DFT results

Crystal & System & Functional & Remark & Shortest Ru–Ru bond [Å] & Largest bonded Ru–Ru distance [Å] & Surface–adsorbate Ru–N bond length [Å] \\
\hline
clean Ru(0001) & surface Ru atom (bonded to 9 Ru, and to N of the adsorbate; 0.1 Å above the adsorbate-free surface's top heavy atom; one of 4 alike) beside intact adsorbed W(NtBu)2(NMe2)2, adsorption density 0.63 nm⁻² & r²SCAN+rVV10 & partly dissociated, with a bond stretched by over 18%; at best metastable, as a reacted form is lower & 2.58 & 2.79 & 2.15 \\